Compound & Space group & System & Theory & Remark & Result \\
\hline
TiVC2 & P63/mmc & - & SevenNet-l3i5 (machine-learned potential) & - & lowest zone-center optical phonon frequency (negative if imaginary) 136.4 cm⁻¹ \\
MnFe$_{2}$Ni$_{2}$ & R$\bar{3}$m, no. 166 & (0001) slab, 12.0 Å film & HISS & doubtful: the cells may be in different spin or electronic states, so their differences needn't come from the stated change & density of states within about 0.2 eV of the Fermi energy 0.164 states/eV per atom; spin polarization ratio near the Fermi energy 18.76 % \\
CsKCd$_{2}$Sb$_{2}$ & P$\bar{3}$m1, no. 164 & (11$\bar{2}$0) slab, 7.2 Å film & HISS & - & ionisation energy 4.17 eV \\
Ag$_{3}$AuSe$_{2}$ & I4$_{1}$32, no. 214 & P$_\text{Se}$ center, 1 in 8 & LAK & doubtful: it includes the strain energy of another functional's geometry & substitutional energy 1.23 eV \\
SrZnIn$_{2}$Sn & I4mm, no. 107 & (100) slab, 9.5 Å film & HSE06 hybrid DFT & doubtful: it includes the strain energy of another functional's geometry & E$_{surf}$ 0.53 J m⁻² \\
Si11C3 & Cm & neutral Si vacancy (site 6 of 11), 42-atom cell, C-rich & HSE06 hybrid DFT & doubtful: it includes the strain energy of another functional's geometry & formation energy E$_{f}$ 1.83 eV \\
Sr2PbB3P3O15 & C2 & - & HSE06 hybrid DFT & - & average distance from Pb to its 10 nearest neighbors 2.743 Å; average distance from Sr to its 10 nearest neighbors 2.730 Å \\
Au$_{3}$InSb$_{2}$ & I4/mmm, no. 139 & (100) slab, 7.9 Å film & N12-SX & doubtful & density of states within about 0.2 eV of the Fermi energy 0.405 states/eV per atom \\
KTiS$_{2}$ & R3m, no. 160 & (11$\bar{2}$0) slab, 3.5 Å film & DFT (PBEsol) & - & work function 3.05 eV \\
YNi$_{2}$Ga & - & (11$\bar{2}$0) thin film, about 12 Å thick (on the ordered crystal's own axes), with In for the outermost Ga & DFT (PBEsol) & - & work function 4.32 eV \\
KRuO$_{3}$ & R$\bar{3}$, no. 148 & - & r2SCAN+SOC & - & density of states within about 0.4 eV of the Fermi energy 0.370 states/eV per atom \\
Pb2Sn2S2TeSe & C2/m & - & N12 & doubtful: the cell and its end members may not have kept one structure & PbSnSSe–PbSnSTe mixing energy (R$\bar{3}$m endmembers as reference) 6.882 meV per atom \\